Calculations on a NbSi₂/4H-SiC(0001̄) Schottky junction with r²SCAN with HSE06 band edges (remark: this method failed its lab check) yield an electron barrier of 1.27 eV and a hole barrier of 1.87 eV.

Calculations on a TiAl(101)/AlN(112̄0) junction with r²SCAN+rVV10 (remark: this method failed a lab check: work of separation) yield a work of separation of 2.28 J/m².

Calculations on the MoP(101̄1)/Zn₂SnO₄(100) [spinel (110)] interface with r²SCAN+rVV10 with HSE06 band edges (remark: this method failed a lab check: a barrier's change between two metals on one substrate) yield an electron barrier of 0.36 eV and a hole barrier of 2.46 eV.

With r²SCAN+rVV10, we obtain for a SrRuO₃(100)/ThTe(110) junction a work of separation of 3.72 J/m², a shortest distance across of 2.19 Å and a contact potential of 2.37 eV.

With r²SCAN with HSE06 band edges, we obtain for a Ta₃Sn/AlGaN₂(101̄0) Schottky junction (remark: this method failed its lab check) an electron barrier of 1.86 eV and a hole barrier of 2.32 eV.

Calculations on Pt(111) on WO3(−101) (monoclinic tungsten trioxide structure) with r²SCAN+rVV10 yield a spacing of 2.01 Å.

With r²SCAN+rVV10, we obtain for ML SnO in contact with As(0001) a unrelaxed work of separation of 0.223 J/m², a spacing of 3.538 Å, a work function of the contact of 4.452 eV and a change of vacuum level on adding the sheet of -0.258 eV.

With r²SCAN+rVV10, we obtain for Im-3m Nb(110) on F-43m CdS(110) (remark: this method failed a lab check: work of separation) a work of separation of 2.39 J/m².

With r²SCAN+rVV10, we obtain for P63/mmc Tb(10-11) on Pnma Ca3SiO(001) a shortest distance across of 2.32 Å and an interface dipole of 1.28 eV.

With r²SCAN+rVV10, we obtain for R-3 CrGeTe3(0001) on I4/mcm TlSe(110) a work of separation of 0.24 J/m², a shortest distance across of 3.76 Å and an interface dipole of 0.17 eV.

With r²SCAN+rVV10 with HSE06 band edges, we obtain for AlGaAs₂(100) [zincblende (110)] deposited on Nb₂Se₉(010) a valence offset (film less substrate) of 0.22 eV and a conduction offset (film less substrate) of 0.48 eV.

Calculations on KErS₂(0001) deposited on rhombohedral InSe(0001) with r²SCAN+rVV10 with HSE06 band edges (remark: 4f levels left out) yield a valence offset (film less substrate) of 1.31 eV and a conduction offset (film less substrate) of 3.38 eV.